r²SCAN-D4//ωB97X-D3(BJ) gives gaseous GaH2F (name: fluorodihydridogallium) (remark: not checked against measurements) an adiabatic ionisation potential (AIP) for forming the rearranged cation of 9.38 eV, an AEA of 0.60 eV and a VDE (anion) of 1.50 eV.
ωB97M-V//ωB97X-D3(BJ) predicts that gaseous CF3CC (remark: not checked against measurements) has an adiabatic ionisation potential (AIP) for forming the rearranged cation of 9.77 eV.
PBE0-D3(BJ)//ωB97X-D3(BJ) gives gaseous Ir(NH2)2 (name: diamidoiridium) (remark: not checked against measurements; a ground state's spin is unsure) a first adiabatic ionization energy of 7.90 eV.
B2GP-PLYP-D3(BJ)//ωB97X-D3(BJ) predicts that gaseous BMe(PH3) (name: methyl(phosphine)boron) (remark: not checked against measurements; a ground state's spin is unsure; a structure keeps a stray imaginary mode) has an adiabatic ionisation potential (AIP) for forming the rearranged cation of 5.64 eV.
r²SCAN-D4//ωB97X-D3(BJ) predicts that gaseous SbO2 (name: antimony dioxide) (remark: not checked against measurements; a ground state's spin is unsure) has a first adiabatic ionization energy of 10.03 eV.
PBE0-D3(BJ)//ωB97X-D3(BJ) predicts that gaseous NiCp2 (name: bis(cyclopentadienyl)nickel) (remark: a structure keeps a stray imaginary mode) has a first adiabatic ionization energy of 6.47 eV.
ωB97M-V//ωB97X-D3(BJ) gives gaseous CuBr (name: copper monobromide) (remark: not checked against measurements; includes a large, rough spin-orbit shift) a first adiabatic ionization energy of 9.48 eV.
ωB97M-V//ωB97X-D3(BJ) predicts that gaseous CH2CHNH (remark: not checked against measurements) has an adiabatic ionisation potential (AIP) for forming the rearranged cation of 8.10 eV.